harmonic transition-state theory on optB88-vdW//rev-vdW-DF2 gives the surface step Ru(CH2C(CH)CH2)(CO)3* → Ru(CO)3* + CH2C(CH)CH2* on the Ru(10-15) surface (remark: the same calculation in rev-vdW-DF2 missed its lab check on barriers; the barrier may be too low, as DFT didn't follow the whole path) a log10 of the forward rate coefficient in s⁻¹ at 200 °C of 8.2, a log10 of the forward rate coefficient in s⁻¹ at 300 °C of 9.0, a log10 of the forward rate coefficient in s⁻¹ at 400 °C of 9.5 and a base-10 logarithm of the per-site reverse rate constant in s⁻¹ at 300 °C and unit coverages of 4.7.

harmonic transition-state theory on r²SCAN+rVV10//rev-vdW-DF2 gives the reaction PhEt* → cyclo[C(CHCH3)CHCHCHCHCH]* + H* on Mo(111) (PhEt: ethylbenzene) (remark: the same calculation in rev-vdW-DF2 missed its lab check on barriers) a log10 of the forward rate coefficient in s⁻¹ at 200 °C of 11.2, a log10 of the forward rate coefficient in s⁻¹ at 300 °C of 11.5, a log10 of the forward rate coefficient in s⁻¹ at 400 °C of 11.8, a base-10 logarithm of the per-site reverse rate constant in s⁻¹ at 300 °C and unit coverages of 6.4 and a log10 γ at 300 °C, γ = reaction probability per gas-surface collision of 0.0.